{"compound": "W2SSe3", "system": "sheet, +0.5% biaxial strain in its plane", "method": "DFT-PBE", "workfunction [eV]": 5.12}
{"compound": "VMoSe₄", "system": "nanosheet", "method": "DFT (r2SCAN)", "workfunction [eV]": 5.51}
{"compound": "Re2SSe3", "system": "sheet, on the lattice of W2SSe3", "method": "DFT-PBEsol", "remark": "doubtful", "workfunction [eV]": 4.31}
{"compound": "zirconium(IV) telluride", "system": "nanosheet", "method": "AM05", "workfunction [eV]": 4.80}
{"compound": "tantalum disulphide", "system": "nanosheet, under an in-plane biaxial strain of +1%", "method": "DFT-PBE", "workfunction [eV]": 5.07}
{"compound": "WSnSe4", "system": "sheet", "method": "rSCAN", "workfunction [eV]": 5.34}
{"compound": "FeMnP₂Te₆", "system": "nanosheet", "method": "optB86b-vdW", "workfunction [eV]": 4.57}
{"compound": "PtNbS₄", "system": "nanosheet, under an in-plane biaxial strain of +2.4%", "method": "vdW-DF-C09", "workfunction [eV]": 5.38}
{"compound": "SnSeTe", "system": "nanosheet, under an in-plane biaxial strain of +1.2%", "method": "PW91", "remark": "doubtful", "workfunction [eV]": 5.21}
{"compound": "FeTaSe4", "system": "sheet", "method": "DFT (r2SCAN)", "workfunction [eV]": 5.01}
{"compound": "iron dibromide", "system": "nanosheet", "method": "DFT-PBE", "workfunction [eV]": 5.18}
{"compound": "NbTaZr₂S₄Se₄", "system": "nanosheet, under an in-plane biaxial strain of +1.5%", "method": "DFT (r2SCAN)", "remark": "doubtful", "workfunction [eV]": 5.24}
{"compound": "MoReW₂O₈", "system": "nanosheet, under an in-plane biaxial strain of +1.5%", "method": "DFT-PBEsol", "workfunction [eV]": 4.94}
{"compound": "TiGePTe₂", "system": "nanosheet, under an in-plane biaxial strain of -2%", "method": "DFT-PBEsol", "remark": "doubtful", "workfunction [eV]": 4.79}
{"compound": "HfTiSSe3", "system": "sheet", "method": "DFT-PBE", "workfunction [eV]": 5.36}
{"compound": "CuCdAsBr", "system": "sheet, on the lattice of CuZnAsBr", "method": "DFT-PBEsol", "workfunction [eV]": 4.99}
{"compound": "ReMo₂WS₈", "system": "nanosheet, under an in-plane biaxial strain of +2.4%", "method": "RPBE", "workfunction [eV]": 4.38}
{"compound": "SrZrTe6", "system": "sheet, +1.2% biaxial strain in its plane", "method": "DFT-PBEsol", "remark": "doubtful", "workfunction [eV]": 4.42}
{"compound": "MoTaO₄", "system": "nanosheet, under an in-plane biaxial strain of -0.75%", "method": "DFT-PBEsol", "workfunction [eV]": 7.34}
{"compound": "germanium(IV) selenide", "system": "nanosheet, with the lattice vectors of TiSe₂", "method": "DFT (LDA)", "workfunction [eV]": 5.36}
{"compound": "TiHfSe₂Te₂", "system": "nanosheet", "method": "DFT-PBE", "workfunction [eV]": 4.98}
{"compound": "niobium(IV) sulfide", "system": "nanosheet, with the lattice vectors of MoS₂", "method": "DFT-PBE", "workfunction [eV]": 5.34}
{"compound": "NbSSe", "system": "nanosheet", "method": "DFT (LDA)", "remark": "doubtful", "workfunction [eV]": 6.01}
{"compound": "NbHfS₄", "system": "nanosheet, under an in-plane biaxial strain of +1%", "method": "DFT-PBEsol", "workfunction [eV]": 5.39}
{"compound": "Ni₂PClBr₂", "system": "nanosheet", "method": "RPBE", "remark": "doubtful", "workfunction [eV]": 5.66}
{"compound": "NbHfSeSTe₂", "system": "nanosheet", "method": "r2SCAN+SOC", "workfunction [eV]": 4.79}
{"compound": "zinc nitride fluoride", "system": "nanosheet", "method": "LAK", "remark": "doubtful", "workfunction [eV]": 3.83}
{"compound": "TiSSe", "system": "nanosheet", "method": "revPBE", "workfunction [eV]": 5.38}
{"compound": "ordered Hf₀.₅Ti₀.₅Se₂", "system": "nanosheet", "method": "DFT-PBEsol", "remark": "doubtful", "workfunction [eV]": 5.28}
{"compound": "TeMoO₆", "system": "nanosheet", "method": "DFT-PBE", "remark": "doubtful", "workfunction [eV]": 8.35}
{"compound": "ReHfS₂Se₂", "system": "nanosheet, with the lattice vectors of MoReS₂Se₂", "method": "DFT (LDA)", "remark": "doubtful", "workfunction [eV]": 5.81}
{"compound": "TaMoTe4", "system": "sheet, +2% biaxial strain in its plane", "method": "r2SCAN+rVV10", "workfunction [eV]": 5.15}